## OH-terminated amorphous SiO2 (4.1 OH nm⁻²), bis(ethylcyclopentadienyl)ruthenium adsorbed on a full inhibitor layer of 2,2,6,6-tetramethyl-3,5-heptanedione (enol) (bound by Hthd + OH* → C11H19O2* + H2O; 1.4 per nm²), less one molecule per cell,, 1.45 nm² cell
r2SCAN+rVV10 results
remark: not checked against measurements; one patch of a glass that a learned potential made; the slab has a lower form
energy change on adsorption of the intact molecule (negative if bound): -0.99 eV